{"formula": "the gas-phase ion-pair formation e⁻ + AlMe2(NH3) → AlMe(NH3)⁺ + CH3⁻ + e⁻", "xc": "CCSD(T)//ωB97X-D3(BJ)", "remark": "not checked against measurements", "thermochemical threshold energy at 0 K [eV]": 8.56}
{"formula": "2H-tungsten diselenide", "case": "point defect Nb_W, 2H polytype, at the measured lattice, charge -1, atom: Se with 2 W at 2.53 Å and 1 Nb at 2.56 Å, 2.6 Å from the defect", "xc": "HSE06 ΔSCF on r2SCAN geometries", "remark": "such values missed their lab check, which had only other elements", "core-level Se 3d binding-energy shift (relative to the perfect crystal) [eV]": -0.66}
{"formula": "unsupported 8-cation-layer ZrO2 (110) slab cleaved from the monoclinic P21/c phase", "case": "H2O coverage of 5 per 39 Å² on each side", "xc": "r2SCAN+rVV10", "remark": "not checked against measurements", "energy relative to the bulk monoclinic (P21/c) phase and free H2O at 0 K [meV per cation]": -268.2}
{"formula": "hydroxylated β-Ga2O3(010), with 5.8 terminal OH and 5.8 bridging OH per nm²", "case": "surface O atom (bonded to H and Ga; accepting 2 H bonds from O, donating an H bond to O; 0.2 Å below the surface's top heavy atom; one of 6 alike)", "xc": "r2SCAN+rVV10", "bond length O-H [Å]": 0.97, "bond length O-Ga [Å]": 1.81, "shortest hydrogen-bond length from H to its acceptor (accepted from O) [Å]": 1.87, "hydrogen-bond length from H to its acceptor (donated to O) [Å]": 1.91}
{"formula": "two-atom system of uncharged C and In in free space", "case": "lowest state identified, spin-unrestricted SCF", "xc": "scalar-relativistic r2SCAN", "net number of unpaired spins (1 Å apart)": 1, "net number of unpaired spins (1.1 Å apart)": 1, "net number of unpaired spins (1.2 Å apart)": 1, "net number of unpaired spins (1.3 Å apart)": 1, "net number of unpaired spins (1.4 Å apart)": 1, "net number of unpaired spins (1.5 Å apart)": 1}
{"formula": "aqueous cleavage of the Sb-O bond of Sb(OH)2-OSb(OH)2 (a cluster model of the native oxide of a III-V compound of Sb) by acid hydrolysis with H3O⁺", "case": "3 extra explicit H2O, [etchant] = 1 M, associative pathway", "xc": "r2SCAN-D4/SMD//B3LYP-D4", "remark": "this method missed its lab check; probably too high, as the hydronium must stay beside the bond", "Gibbs energy of the product complex relative to the separated reactants (25 °C) [kJ/mol]": 14.3}
{"formula": "two-atom system of uncharged K and Sc in free space", "case": "most stable electronic state found", "xc": "scalar-relativistic r2SCAN", "energy of the next electron configuration found above the lowest (2.2 Å apart) [eV]": 0.46, "energy of the next electron configuration found above the lowest (2.4 Å apart) [eV]": 0.43, "energy of the next electron configuration found above the lowest (2.6 Å apart) [eV]": 0.36, "energy of the next electron configuration found above the lowest (2.8 Å apart) [eV]": 0.28}
{"formula": "gas-phase dissociative ionization e⁻ + Mo(NtBu) → Mo + NtBu⁺ (rearranged) + 2 e⁻", "xc": "PBE0-D3(BJ)//ωB97X-D3(BJ)", "remark": "not checked against measurements; a ground state's spin is unsure", "thermochemical threshold energy at 0 K [eV]": 8.89}
{"formula": "gaseous TaF2(NH2)", "case": "name: amidodifluorotantalum", "xc": "ωB97M-V//ωB97X-D3(BJ)", "electronic energy of the triplet relative to the singlet [eV]": 0.34}
{"formula": "the gas-phase dissociative ionization e⁻ + BH3(OH2) → BH2(OH2)⁺ + H + 2 e⁻", "xc": "ωB97M-V//ωB97X-D3(BJ)", "remark": "not checked against measurements", "thermochemical threshold energy at 0 K [eV]": 9.94}
{"formula": "surface reaction C2H4* + O* ⟶ CH2CH* + OH* on the Ni(111) slab", "xc": "RPBE//rev-vdW-DF2", "remark": "not checked against measurements", "reaction energy (each species adsorbed separately) [eV]": 0.31}
{"formula": "F atom transfer from adsorbed SiFCH3 to the Si-terminated TaSi2(10-12) surface, leaving SiCH3*", "xc": "harmonic transition-state theory on optB88-vdW//rev-vdW-DF2", "remark": "the same calculation in rev-vdW-DF2 missed its lab check on barriers; the surface itself rearranges", "log10 of the forward rate constant in s⁻¹ (200 °C)": 10.0, "log10 of the forward rate constant in s⁻¹ (300 °C)": 10.4, "log10 of the forward rate constant in s⁻¹ (400 °C)": 10.8, "log10 of the backward rate constant in s⁻¹ (300 °C, per site at unit coverages)": 8.0}
{"formula": "H_i defect in amorphous In-Ga-Zn oxide, cation ratio In:Ga:Zn = 2:1:1", "case": "EF at the CBM, referenced to ½H2", "xc": "DD-PBE0", "remark": "a learned potential made the glass; the activation energy is too high, to judge by measurements", "standard deviation over samples of the lowest formation energy plus long-range migration barrier (charge +1) [eV]": 0.08}
{"formula": "bare Cu(111)", "case": "tricarbonyl(2,3-dimethylbutadiene)ruthenium adsorbed on a full inhibitor layer of 3-hexyne (bound by hexyne → C6H9* + ½ H2; 2.7 per nm²), 1.48 nm² cell, gas at 10 Pa", "xc": "transition-state theory on rev-vdW-DF2//r2SCAN+rVV10", "remark": "not checked against measurements; with estimated vibrations", "log10 of the equilibrium fractional coverage by the intact molecule, ignoring reactions (250 °C)": -10.4}
{"formula": "amorphous Al2O3 surface bearing 7.2 OH groups per nm²", "case": "full inhibitor layer of FC6H4NH2 (bound by FC6H4NH2 + OH* → C6H5NF* + H2O), grafting density 3.6 molecules/nm², 1.11 nm² simulation cell", "xc": "rev-vdW-DF2//r2SCAN+rVV10", "remark": "r2SCAN+rVV10 missed its lab check on layers' densities and losses; one patch of a glass that a learned potential made; the full layer is unfavourable at 200 °C and 100 Pa; the slab has a lower form", "mean reaction energy per molecule [eV]": 0.17, "reaction energy of putting back the most weakly held molecule [eV]": 0.37}
{"formula": "wet-etch step in which HF and H3O⁺ in water jointly break the Si-O bond of the SiO2 cluster model Si(OSiH3)3-OSiH3", "case": "microsolvated by 3 additional H2O, c(preassociated etchant) = 1 mol/L, associative path", "xc": "PBE0-D3(BJ)/SMD//B3LYP-D4", "remark": "this method missed its lab check", "Gibbs energy of the reactant complex relative to the separated reactants (25 °C) [kJ/mol]": 36.3, "Gibbs energy of the first transition state relative to the separated reactants (Si-F forms and 2 H transfers, 25 °C) [kJ/mol]": 82.4, "Gibbs energy of the first intermediate relative to the separated reactants (adduct, 25 °C) [kJ/mol]": 77.0, "Gibbs energy of the second intermediate relative to the separated reactants (adduct, 25 °C) [kJ/mol]": 65.9, "Gibbs energy of the product complex relative to the separated reactants (25 °C) [kJ/mol]": 31.1}